Computed values

monoclinic La2Zr2O7 (C2/m); OFR2; calculated E_gap 4.1 eV
Ga2Te3 (I41md); r²SCAN; calculated E_gap 1.3 eV [experimental value: Ga2Te3 (defect zincblende, F-43m): band gap = 1.35 eV]
hexagonal CaZnOS (P63mc), uniaxially strained by +1.5% along [11-20]; SCAN+rVV10; calculated E_gap 3.3 eV [experimental value: unstrained CaZnOS (hexagonal, P63mc): band gap = 3.7 eV]
trigonal InGaAs2 (P3m1); PBEsol0; calculated E_gap 1.1 eV [experimental value: Ga0.5In0.5As (alloy): band gap = 0.8 eV (polycrystal, 100 K, direct, n = 5e16 to 2.5e18 cm-3, photoconductivity)]
In3Pb (Pm-3m); HSE; calculated E_gap 0.0 eV
tetragonal AlB2N3 (I-4m2), under biaxial strain of -0.5% in the (001) plane; HSE; calculated E_gap 4.5 eV
tetragonal Ba2LuO3Br (P4/nmm); r²SCAN; calculated E_gap 3.6 eV
tetragonal Rb2MgI4 (I4/mmm); ωB97X; calculated E_gap 8.0 eV
monoclinic AgGaTe2O8 (C2/m), in the unit cell of AgInTe2O8; r2SCAN50; calculated E_gap 5.6 eV
ScAgAl (Amm2); HSE; calculated E_gap 0.0 eV
hexagonal Ni3In2Ge (P6/mmm), under biaxial strain of -2.4% in the (11-20) plane; optB86b-vdW; calculated E_gap 0.0 eV
tetragonal NaGaSe2 (I-42d); GGA-PBEsol; calculated E_gap 1.7 eV
monoclinic CoFe2Cu2 (P2/m); MS-B86bl; calculated E_gap 0.0 eV
Ba3OS2 (P-3m1), +2.4% uniaxial strain along [1-100]; LAK; calculated E_gap 2.6 eV
cubic BaLaPt4 (F-43m), in the unit cell of CaLaPt4; HSE03; calculated E_gap 0.0 eV
paramontroseite VO2; PBEsol+U; calculated E_gap 0.0 eV [experimental value: VO2 (monoclinic): band gap = 0.7 eV (semiconducting phase below 68 C)]
orthorhombic SrZn2O3 (Immm); DFT-LDA; calculated E_gap 1.4 eV
tetragonal BeCu2Cl4 (I-42m); HSE; calculated E_gap 4.0 eV
tetragonal BaCdIn3 (I-4m2), uniaxially strained by -1% along [100]; r²SCAN; calculated E_gap 0.0 eV
rhombohedral NbTi2C2 (R-3m); GGA-PBEsol; calculated E_gap 0.0 eV
orthorhombic AlO (Immm); DD-r2SCANH; calculated E_gap 3.5 eV
rhombohedral LiSc2TaO6 (R3), under biaxial strain of +0.75% in the (0001) plane; optPBE-vdW; calculated E_gap 4.1 eV
monoclinic MgV2I6 (C2/m); r2SCAN+D3(BJ); calculated E_gap 2.1 eV
Ru2Si (P-62m), on the lattice of Pd2Si; HSE; calculated E_gap 0.0 eV